Simulation summary

GaSb in R-3m | r²SCAN+rVV10 | V/N: 28.5 Å³ per atom
La2I2Br in C2/m | r²SCAN+D4 | calculated density: 5.15 g/cm3 | energy relative to competing phases: 80 meV/atom
Nb2Fe in Cmcm | r2SCAN | formation energy per atom: 0.08 eV atom⁻¹
Pr₂MnCoC₂ (praseodymium manganese cobalt carbide) in P4₂/mcm, No. 132 | r2SCAN | calculated density: 6.50 g/cm3 | energy relative to competing phases: 37 meV/atom | DOS at the Fermi level: 0.44 per eV per atom
intermetallic CsNa₂YBi₂ in Pmc2₁, No. 26 | r2SCAN | V/N: 38.8 Å³ per atom
Pd₄Ru₅O₁₂ (palladium ruthenium oxide) in P2/m, No. 10 | r2SCAN | total magnetic moment per atom: 0.00 μB/atom
ordered MnSe₀.₅S₀.₅ in Pmma, No. 51 | r2SCAN | formation energy per atom: -0.96 eV atom⁻¹
LaCo₂AlO₅ (lanthanum cobalt aluminum oxide) in P6₃/mmc, No. 194 | r²SCAN+U | V/N: 13.0 Å³ per atom